First-principles data

With r²SCAN, we obtain for an interstitial C atom close to the interface between SiO2 and 4H-SiC(11-20) (4.6 Å into the amorphous SiO2 from interface 2, bonded to 1 O + 1 Si at charge +2, bonded to 1 O + 2 Si at charge -2) (remark: one site in one model; a metastable level in HSE06; includes a wider rearrangement of the stack; its rebonding leaves an atom further out short of a bond; not converged with the cell's size; the same calculation in HSE06 missed its lab check) an ε(+2/+1) − E_VBM, 4H-SiC of 1.12 eV.